Computed values

elementary step cyclo[CCHCHCHCHCH]* → cyclo[CCCHCHCHCH]* + H* on the Rh(211) surface | r²SCAN+rVV10//rev-vdW-DF2 (remark: not checked against measurements; the slab's lower magnetic state isn't used) | ΔE_rxn (species adsorbed separately): 0.21 eV
Si2N2O in the amorphous state, reaction Si-O + NH3 → Si-NH2 + H-O of one molecule with one Si-O bond, at one 1.64 Å bond picked as typical, with the attacked Si bonded to 1 O and 3 N, and the leaving O to 2 Si at an angle of 114° to the bond | r²SCAN+rVV10 (remark: this method missed its lab check on reaction energies; a learned potential made the glass; other bonds change too; the attacked bond doesn't fully break) | reaction energy ΔE referenced to the isolated molecule and the bare glass, negative if favorable: 1.44 eV
organosilicate glass (SiCOH) with 25% of the bridging O atoms replaced by CH2 (Si32C16O48H32 supercell), reaction Si-C + HF → Si-F + H-C of one molecule with one Si-C bond, at one 1.85 Å bond picked as typical, with the attacked Si bonded to 2 O and 2 C, and the leaving C to 2 H and 2 Si at angles of 105°, 109° and 118° to the bond | r²SCAN on r²SCAN+rVV10 geometries (remark: the same calculation in r2SCAN+rVV10 missed its lab check on reaction energies; the glass is a bond-switching model) | reaction energy ΔE referenced to the isolated molecule and the bare glass, negative if favorable: -0.61 eV
reaction of adsorbed cyclo[C(CHCH)CHCHCHCH] with adsorbed O to adsorbed cyclo[C(CHCH)CCHCHCH] and OH on Ir(211) | r²SCAN+rVV10//rev-vdW-DF2 (remark: not checked against measurements) | ΔE_rxn (species adsorbed separately): -0.14 eV